Relaxed structures from a DFT study of Ge on Ga's site at the As core of the 90° Shockley partial in GaAs (F-43m)

They can include metastable forms and reference structures, such as a clean host or a free molecule. Learned potentials proposed many of the starting structures, and made any amorphous part.

The defect in the dipole's cell (As288Ga287Ge, charge -2, net moment 1 μB), relaxed in r2SCAN:
576
Lattice="19.6274 -19.6999 0.0151 21.968 19.6999 -0.0305 0 0 16.0337" pbc="T T T"
Ga 22.717 -15.994 0.009
As 22.62 -13.536 0.01
Ga 17.993 -12.713 0.009
Ga 24.9 -12.673 0.007
As 10.973 -10.268 0.012
As 17.966 -10.252 0.01
As 24.874 -10.231 0.011
Ga 20.284 -9.433 0.013
Ga 27.174 -9.426 0.007
As 20.322 -6.978 0.017
As 27.196 -6.984 0.025
Ga 29.483 -6.161 0.044
Ga 8.594 -6.12 0.013
Ga 15.697 -6.144 0.007
Ga 22.638 -6.146 0.02
As 8.502 -3.661 0.016
As 15.822 -3.687 0.006
As 22.745 -3.696 0.03
As 29.547 -3.733 0.036
Ga 3.816 -2.866 0.007
Ga 18.183 -2.872 0.018
Ga 25.059 -2.852 0.034
As 18.517 -0.428 0.02
Ga 1.121 0.416 0.013
Ga 20.841 0.416 0.019
As 28.128 2.81 0.019
As 21.138 2.865 0.018
As 14.353 3.002 0.002
Ga 30.542 3.561 0.035
Ga 16.638 3.746 0.013
Ga 23.478 3.693 0.022
As 30.588 6.068 0.002
As 16.71 6.181 0.01
As 23.583 6.154 0.011
Ga 32.921 6.934 -0.018
Ga 19.006 6.987 0.005
Ga 25.917 6.968 0.013
As 12.127 9.433 -0.012
As 19.025 9.434 -0.002
As 25.947 9.433 -0.001
Ga 14.437 10.198 0.007
Ga 21.324 10.262 -0.008
Ga 28.274 10.252 0.001
As 14.404 12.627 0.023
As 21.284 12.717 -0.022
As 28.247 12.72 -0.013
Ga 23.586 13.542 -0.02
Ga 31.857 -3.011 0.129
As 3.46 -0.414 0.075
As 25.313 -0.414 0.055
Ga 7.908 0.399 0.059
Ga 13.874 0.62 0.283
As 32.366 -0.621 0.498
Ga 11.634 0.613 1.313
As 34.663 -0.604 1.698
Ga 12.174 -6.055 1.944
As 12.235 -3.571 1.856
As 10.962 2.936 1.903
As 16.98 -16.82 1.996
Ga 19.279 -15.986 2.009
As 19.167 -13.532 2.01
As 26.042 -13.501 1.995
Ga 14.458 -12.754 2.007
Ga 21.471 -12.711 2.013
As 14.461 -10.268 2.006
As 21.438 -10.256 2.014
As 28.303 -10.25 2.001
Ga 30.608 -9.488 2.011
Ga 9.813 -9.4 2.021
Ga 16.794 -9.437 2.016
Ga 23.738 -9.42 2.02
As 30.603 -7.066 2.015
As 16.835 -6.969 2.025
As 23.77 -6.971 2.022
As 9.826 -6.904 2.012
Ga 19.172 -6.154 2.025
Ga 26.072 -6.141 2.028
As 5.029 -3.671 2.019
As 19.292 -3.696 2.039
As 26.175 -3.695 2.028
Ga 35.112 -3.004 1.954
Ga 21.628 -2.859 2.037
Ga 28.487 -2.878 2.049
Ga 14.676 -2.812 1.99
As 28.714 -0.427 2.008
Ga 17.485 0.405 2.05
Ga 39.304 0.428 1.958
As 4.235 2.874 1.998
As 17.712 2.862 2.017
As 24.62 2.871 2.031
Ga 34.133 3.555 1.976
Ga 20.018 3.691 2.024
Ga 27.007 3.663 2.032
Ga 6.487 3.757 1.964
Ga 13.205 3.826 1.977
As 20.128 6.149 2.011
As 27.079 6.138 2.019
As 34.093 6.063 1.979
As 13.264 6.247 2.005
Ga 29.435 6.921 2.02
Ga 8.698 7.019 1.954
Ga 15.574 6.982 2.012
Ga 22.44 6.98 2.013
As 15.582 9.415 2.014
As 22.473 9.441 2
As 29.462 9.418 2.002
Ga 17.872 10.24 2
Ga 24.789 10.268 2.001
As 17.831 12.685 1.984
As 24.762 12.73 1.989
Ga 20.118 13.522 1.981
Ga 27.081 13.566 1.993
As 20.019 15.973 1.963
Ga 22.295 16.814 1.968
As 21.985 19.272 1.977
Ga 32.9 -6.308 2.065
As 32.883 -3.9 2.123
Ga 7.347 -2.792 2.062
As 15.195 -0.4 2.071
As 21.896 -0.41 2.057
Ga 4.654 0.425 2.064
Ga 24.235 0.428 2.055
As 31.693 2.762 2.074
As 7.036 -0.336 2.205
Ga 31.039 0.369 2.27
As 11.745 -0.362 3.639
Ga 35.721 0.395 3.805
Ga 11.186 -2.753 3.916
As 38.113 -0.429 3.891
Ga 9.852 3.808 3.932
As 9.843 6.24 3.95
As 20.438 -16.823 4.012
Ga 22.727 -15.992 4.02
As 15.67 -13.55 4.006
As 22.617 -13.54 4.017
Ga 17.99 -12.722 4.012
Ga 24.906 -12.712 4.014
As 10.977 -10.271 4.019
As 17.968 -10.261 4.016
As 24.866 -10.265 4.018
Ga 27.159 -9.454 4.009
Ga 13.297 -9.395 4.002
Ga 20.286 -9.438 4.019
As 20.326 -6.982 4.023
As 27.164 -7.024 4.023
As 13.319 -6.904 3.985
Ga 29.463 -6.265 4.021
Ga 15.675 -6.113 4.028
Ga 22.639 -6.143 4.025
Ga 8.672 -6.006 4.023
As 29.483 -3.858 4.035
As 36.241 -3.761 3.982
As 22.762 -3.693 4.031
As 15.766 -3.647 4.043
As 8.698 -3.496 4.029
Ga 3.791 -2.878 4.012
Ga 18.147 -2.855 4.04
Ga 25.081 -2.855 4.036
As 3.453 -0.422 4.016
As 25.362 -0.412 4.044
Ga 1.137 0.421 3.992
As 35.408 2.842 3.962
As 14.276 2.874 3.967
As 21.142 2.868 4.031
As 7.569 3.002 3.994
Ga 16.577 3.676 4.013
Ga 23.481 3.702 4.031
Ga 37.737 3.688 3.961
As 16.681 6.13 4.013
As 30.592 6.078 4.049
As 23.592 6.166 4.018
Ga 32.931 6.93 3.994
Ga 12.133 7.026 4.009
Ga 18.982 6.956 4.013
Ga 25.927 6.987 4.016
As 19.012 9.409 4.001
As 12.128 9.452 4.014
As 25.968 9.459 4.004
Ga 14.442 10.198 4.024
Ga 21.311 10.246 4.003
Ga 28.302 10.293 3.999
As 14.424 12.62 4.041
As 21.272 12.702 3.988
As 28.307 12.78 3.991
Ga 16.688 13.493 3.99
Ga 23.574 13.53 3.989
As 23.465 15.985 3.975
Ga 18.858 16.82 3.953
Ga 31.742 -3.032 4.109
As 18.476 -0.41 4.11
Ga 14.042 0.397 4.059
Ga 20.812 0.419 4.078
Ga 27.716 0.357 4.08
As 28.143 2.816 4.056
Ga 30.563 3.579 4.093
Ga 8.071 0.613 4.292
As 31.338 -0.663 4.464
Ga 10.306 0.604 5.335
As 34.867 -0.47 5.876
Ga 39.257 0.415 5.918
As 10.936 2.928 5.913
As 16.955 -16.828 6.001
Ga 19.263 -15.999 6.013
As 19.158 -13.541 6.02
As 26.041 -13.498 6.031
Ga 14.496 -12.714 6.011
Ga 21.464 -12.719 6.022
As 21.432 -10.262 6.025
As 14.48 -10.242 6.003
As 28.308 -10.25 6.009
Ga 30.607 -9.462 6.032
Ga 9.814 -9.401 6.022
Ga 16.81 -9.427 6.018
Ga 23.732 -9.427 6.018
As 16.852 -6.967 6.018
As 23.762 -6.979 6.03
As 30.605 -7.037 6.042
As 9.825 -6.907 6.025
Ga 19.187 -6.152 6.028
Ga 26.064 -6.158 6.022
Ga 12.17 -6.057 6.009
As 5.003 -3.702 6.008
As 19.311 -3.699 6.029
As 26.158 -3.72 6.043
As 12.221 -3.569 6.01
Ga 21.65 -2.862 6.037
Ga 28.449 -2.889 6.012
Ga 35.093 -2.93 5.972
Ga 7.307 -2.813 6.012
As 28.952 -0.519 5.98
As 4.231 2.88 6.013
As 17.687 2.86 6.028
As 24.618 2.876 6.038
Ga 13.225 3.721 5.981
Ga 20.008 3.683 6.029
Ga 26.989 3.684 6.038
Ga 34.212 3.66 6.007
Ga 6.493 3.761 6.022
As 20.121 6.144 6.02
As 34.147 6.134 5.995
As 13.251 6.173 6.001
As 27.074 6.153 6.025
Ga 8.704 7.012 5.97
Ga 15.557 6.95 6.016
Ga 22.436 6.972 6.02
Ga 29.421 6.959 6.029
As 15.579 9.387 6.02
As 22.469 9.432 6.008
As 29.455 9.442 6.011
Ga 17.871 10.223 6.003
Ga 24.786 10.255 6.007
As 17.837 12.667 5.987
As 24.752 12.715 5.993
Ga 20.117 13.529 5.988
Ga 27.068 13.542 5.989
As 20.018 15.986 5.963
Ga 22.296 16.826 5.975
As 21.988 19.286 5.961
Ga 32.906 -6.276 6.051
As 32.882 -3.857 6.078
Ga 14.63 -2.783 6.069
As 6.753 -0.401 6.095
As 21.962 -0.416 6.051
Ga 4.476 0.416 6.053
Ga 17.297 0.416 6.103
Ga 24.289 0.426 6.052
As 31.895 2.782 6.09
As 14.906 -0.332 6.215
Ga 32.583 0.379 6.234
As 10.197 -0.387 7.641
Ga 10.81 -2.777 7.916
Ga 35.939 0.373 7.88
Ga 9.867 3.775 7.932
As 20.428 -16.825 8.021
Ga 22.717 -15.994 8.026
As 15.676 -13.537 8.02
As 22.621 -13.535 8.027
Ga 17.994 -12.712 8.026
Ga 24.901 -12.673 8.021
As 10.976 -10.262 8.03
As 17.968 -10.251 8.028
As 24.876 -10.229 8.024
Ga 13.307 -9.423 8.012
Ga 20.287 -9.431 8.03
Ga 27.176 -9.423 8.008
As 20.328 -6.974 8.039
As 27.199 -6.98 8.024
As 13.351 -6.947 7.992
Ga 29.489 -6.158 8.028
Ga 8.594 -6.12 8.03
Ga 15.699 -6.142 8.024
Ga 22.646 -6.142 8.039
As 36.251 -3.794 7.955
As 8.501 -3.661 8.033
As 15.825 -3.685 8.024
As 22.761 -3.69 8.049
As 29.558 -3.726 8.034
Ga 3.814 -2.866 8.024
Ga 18.186 -2.869 8.037
Ga 25.082 -2.849 8.043
As 18.523 -0.426 8.04
As 25.407 -0.412 8.042
As 38.246 -0.438 7.96
Ga 1.117 0.416 8.031
Ga 20.851 0.416 8.043
Ga 27.792 0.364 7.986
As 28.157 2.825 8.026
As 35.44 2.814 7.994
As 7.625 2.882 8.002
As 21.14 2.866 8.036
As 14.352 3.002 8.018
Ga 16.636 3.748 8.03
Ga 23.48 3.694 8.042
Ga 37.743 3.701 7.989
As 30.594 6.084 8.019
As 9.837 6.211 7.968
As 16.709 6.182 8.026
As 23.584 6.155 8.029
Ga 32.928 6.941 8
Ga 12.132 6.996 8.004
Ga 19.004 6.989 8.022
Ga 25.918 6.966 8.033
As 12.127 9.433 8.014
As 19.024 9.436 8.013
As 25.947 9.432 8.017
Ga 14.441 10.187 8.022
Ga 21.323 10.264 8.009
Ga 28.274 10.252 8.019
As 14.411 12.612 8.033
As 21.283 12.718 7.994
As 28.246 12.72 8.003
Ga 16.69 13.469 7.986
Ga 23.585 13.544 7.997
As 23.48 15.999 7.983
Ga 18.867 16.8 7.97
Ga 31.877 -3.015 8.126
As 3.457 -0.414 8.092
Ga 7.908 0.399 8.076
Ga 30.568 3.584 8.055
Ga 13.871 0.621 8.3
As 32.422 -0.629 8.497
Ga 11.632 0.612 9.331
As 34.686 -0.617 9.722
As 12.235 -3.57 9.873
As 10.961 2.936 9.92
As 16.979 -16.82 10.015
Ga 19.279 -15.985 10.026
As 19.169 -13.531 10.028
As 26.041 -13.5 10.011
Ga 14.463 -12.75 10.025
Ga 21.474 -12.708 10.03
As 14.464 -10.265 10.023
As 21.444 -10.252 10.032
As 28.299 -10.254 10.008
Ga 30.603 -9.508 10.043
Ga 9.814 -9.399 10.039
Ga 16.797 -9.434 10.034
Ga 23.745 -9.417 10.032
As 30.601 -7.061 10.039
As 16.839 -6.965 10.043
As 23.788 -6.966 10.046
As 9.826 -6.903 10.029
Ga 12.174 -6.054 9.961
Ga 19.176 -6.15 10.043
Ga 26.088 -6.12 10.013
As 5.028 -3.671 10.037
Ga 35.134 -3.017 9.965
Ga 28.51 -2.876 10.048
Ga 14.676 -2.811 10.006
Ga 39.295 0.427 9.978
As 4.235 2.874 10.015
As 17.712 2.863 10.033
As 24.633 2.868 10.044
Ga 34.14 3.562 9.995
Ga 20.018 3.693 10.04
Ga 6.487 3.757 9.981
Ga 13.205 3.821 9.995
As 27.086 6.129 10.034
As 34.099 6.069 9.996
As 13.268 6.241 10.023
As 20.128 6.15 10.027
Ga 29.438 6.924 10.041
Ga 8.699 7.011 9.969
Ga 15.577 6.979 10.031
Ga 22.44 6.981 10.03
As 15.586 9.413 10.031
As 22.474 9.441 10.017
As 29.462 9.419 10.02
Ga 17.876 10.24 10.017
Ga 24.789 10.268 10.017
As 17.837 12.685 10.001
As 24.762 12.731 10.005
Ga 20.121 13.524 9.998
Ga 27.081 13.566 10.01
As 20.016 15.975 9.98
Ga 22.292 16.816 9.986
As 21.979 19.274 9.995
Ga 32.93 -6.323 10.08
As 32.913 -3.93 10.106
As 19.301 -3.692 10.055
As 26.192 -3.68 10.05
Ga 21.641 -2.854 10.052
Ga 7.346 -2.792 10.079
As 15.194 -0.4 10.086
As 21.942 -0.408 10.063
As 28.797 -0.429 10.059
Ga 4.652 0.425 10.081
Ga 17.484 0.406 10.065
Ga 24.304 0.418 10.059
As 31.709 2.778 10.088
Ga 27.021 3.651 10.056
As 7.035 -0.337 10.222
Ga 31.15 0.371 10.281
As 11.745 -0.363 11.656
Ga 35.709 0.39 11.842
Ga 11.185 -2.753 11.933
As 38.105 -0.43 11.915
Ga 9.852 3.805 11.948
As 20.44 -16.82 12.029
Ga 22.73 -15.987 12.037
As 15.671 -13.55 12.024
As 22.623 -13.533 12.034
Ga 17.991 -12.721 12.03
Ga 24.914 -12.704 12.031
As 10.978 -10.271 12.036
As 17.97 -10.26 12.032
As 24.876 -10.25 12.036
Ga 27.182 -9.47 12.027
Ga 13.298 -9.395 12.019
Ga 20.289 -9.436 12.036
As 20.333 -6.979 12.04
As 27.17 -7.01 12.043
As 13.319 -6.903 12.001
Ge 29.473 -6.219 12.045
Ga 15.674 -6.112 12.044
Ga 22.647 -6.136 12.043
Ga 8.671 -6.007 12.04
As 36.243 -3.764 12.006
As 22.772 -3.687 12.048
As 8.698 -3.497 12.046
Ga 3.789 -2.878 12.029
As 3.451 -0.421 12.033
Ga 1.135 0.423 12.009
As 35.405 2.839 11.983
As 14.278 2.87 11.983
As 21.146 2.868 12.043
As 7.569 3.002 12.01
Ga 16.578 3.675 12.03
Ga 23.487 3.697 12.045
Ga 37.735 3.686 11.981
As 16.683 6.13 12.031
As 9.843 6.238 11.966
As 23.594 6.162 12.032
Ga 32.932 6.93 12.011
Ga 12.136 7.013 12.026
Ga 18.984 6.956 12.03
Ga 25.929 6.982 12.03
As 12.138 9.442 12.031
As 19.014 9.409 12.018
As 25.969 9.455 12.018
Ga 14.453 10.191 12.044
Ga 21.313 10.247 12.02
Ga 28.302 10.292 12.017
As 21.274 12.703 12.005
As 28.306 12.78 12.008
Ga 16.7 13.493 12.009
Ga 23.575 13.531 12.006
As 23.463 15.985 11.993
Ga 18.858 16.82 11.973
As 29.535 -3.799 12.076
As 15.767 -3.646 12.058
Ga 31.855 -3.017 12.092
Ga 18.149 -2.853 12.053
Ga 25.091 -2.844 12.061
As 18.486 -0.409 12.117
As 25.411 -0.408 12.068
Ga 14.042 0.394 12.074
Ga 20.827 0.418 12.078
As 28.155 2.808 12.079
Ga 30.567 3.575 12.113
As 30.596 6.076 12.066
As 14.435 12.614 12.062
Ga 27.792 0.336 12.168
Ga 8.071 0.612 12.309
As 31.423 -0.699 12.388
Ga 10.306 0.603 13.352
As 34.862 -0.472 13.92
Ga 39.256 0.414 13.938
As 10.936 2.928 13.93
As 16.955 -16.828 14.02
Ga 19.264 -15.998 14.031
As 19.159 -13.54 14.037
As 26.041 -13.497 14.049
Ga 14.492 -12.718 14.028
Ga 21.466 -12.717 14.04
As 21.436 -10.259 14.042
As 28.305 -10.255 14.036
As 14.478 -10.245 14.019
Ga 30.603 -9.483 14.035
Ga 9.813 -9.402 14.039
Ga 16.808 -9.429 14.034
Ga 23.737 -9.424 14.04
As 16.85 -6.968 14.033
As 23.775 -6.975 14.043
As 9.824 -6.908 14.042
Ga 19.184 -6.152 14.042
Ga 12.169 -6.058 14.025
As 5.003 -3.702 14.024
As 19.309 -3.699 14.042
As 12.221 -3.569 14.026
Ga 35.104 -2.926 14.002
Ga 7.307 -2.813 14.029
As 4.231 2.88 14.03
As 17.689 2.859 14.043
Ga 13.227 3.715 13.997
Ga 20.01 3.681 14.042
Ga 34.2 3.651 14.026
Ga 6.494 3.76 14.039
As 20.122 6.142 14.036
As 34.143 6.126 14.013
As 13.255 6.166 14.017
As 27.074 6.152 14.04
Ga 15.559 6.95 14.035
Ga 8.706 7.004 13.988
Ga 22.438 6.97 14.034
Ga 29.421 6.955 14.046
As 15.583 9.388 14.043
As 22.47 9.43 14.024
As 29.455 9.439 14.028
Ga 17.875 10.222 14.021
Ga 24.787 10.254 14.022
As 17.842 12.667 14.006
As 24.753 12.714 14.009
Ga 20.121 13.53 14.005
Ga 27.069 13.542 14.006
As 20.016 15.987 13.984
Ga 22.295 16.827 13.993
As 21.988 19.287 13.979
As 30.604 -7.034 14.058
Ga 32.927 -6.257 14.063
Ga 26.074 -6.133 14.076
As 32.888 -3.847 14.113
As 26.169 -3.702 14.068
Ga 21.646 -2.861 14.05
Ga 14.63 -2.784 14.085
Ga 28.45 -2.826 14.083
As 28.98 -0.47 14.13
As 6.753 -0.402 14.112
As 21.955 -0.417 14.058
Ga 4.476 0.416 14.069
Ga 17.301 0.415 14.113
Ga 24.282 0.422 14.057
As 31.884 2.762 14.108
As 24.62 2.873 14.053
Ga 26.993 3.683 14.059
As 14.909 -0.332 14.229
Ga 32.552 0.347 14.222
As 10.197 -0.387 15.659
Ga 10.811 -2.777 15.933
Ga 35.943 0.379 15.904
Ga 9.868 3.775 15.949
As 20.429 -16.825 16.038
As 15.674 -13.537 16.036
Ga 13.304 -9.426 16.028
As 13.349 -6.95 16.008
As 36.248 -3.792 15.987
As 38.246 -0.438 15.982
Ga 27.663 0.346 15.978
As 35.438 2.816 16.011
As 7.625 2.883 16.019
Ga 37.741 3.702 16.006
As 9.837 6.211 15.988
Ga 12.132 6.996 16.012
Ga 16.688 13.471 16
As 23.481 15.998 15.999
Ga 18.864 16.799 15.993
